bare Ga2O3(010) in its β phase, ordered monolayer of the carboxylic acid C9H18O2 (R-COOH → RCOO* + H*, R = octyl, H* on a surface anion), 1.46 molecules per nm², 1 per cell by BEEF-vdW on rev-vdW-DF2 geometries (remark: this kind of calculation missed its lab check; such changes were mostly too negative) -> change in work function on coating (the step in the vacuum level, with no band bending) -1.26 eV
bare Cu2O(111), ordered monolayer of the carboxylic acid C7HF5O2 (R-COOH → RCOO* + H*, R = pentafluorophenyl, H* on a surface anion), 3.23 molecules per nm², 2 per cell by BEEF-vdW on rev-vdW-DF2 geometries (remark: this kind of calculation missed its lab check; such changes were mostly too negative; a non-stoichiometric surface may be more stable; includes a rearrangement of the surface) -> change in work function on coating (the step in the vacuum level, with no band bending) 0.81 eV
bare Cu(100), ordered monolayer of the alkyne C8H6 (R-C≡CH → RCC* + ½ H2, R = phenyl), 5.26 molecules per nm², 2 per cell by rev-vdW-DF2 (remark: this kind of calculation missed its lab check; such changes were mostly too negative) -> change in work function on coating -1.66 eV
bare Rh(111), ordered monolayer of the carboxylic acid C7HF5O2 (R-COOH → RCOO* + ½ H2, R = pentafluorophenyl), 2.68 molecules per nm², 1 per cell by rev-vdW-DF2 (remark: this kind of calculation missed its lab check; such changes were mostly too negative) -> change in work function on coating 0.08 eV